hexagonal La2O3, defect pair of a fluorine substitutional on oxygen and a hafnium substitutional on lanthanum, charge -1, spin 1/2, on the O site with 6 La at a mean 2.73 Å, about C1 symmetry, nucleus: La with 6 O at 2.35 to 2.91 Å and 1 F at 2.76 Å, with the most spin by PBEsol on HSE06 geometries (remark: the cell is far too small for this state; the isotropic part lacks core polarization) → isotropic HFCC for lanthanum-139 39.6 MHz, anisotropic ¹³⁹La hyperfine coupling constant b (A∥ = a + 2b) 8.33 MHz